At the PBEsol, with HSE06's band energies level, BeTe (P6_3mc, No. 186) shows a hole weighted mobility μw (mobility × DOS mass^(3/2)) of 170 cm2/V·s and a μh ⊥ c (tetragonal, trigonal or hexagonal) of 750 cm2/V·s.

According to PBEsol, with HSE06's band energies, WSeS (P-3m1, No. 164) has a hole weighted mobility μw (mobility × DOS mass^(3/2)) of 200 cm2/V·s and a hole mobility μh in the ab plane of 460 cm2/V·s.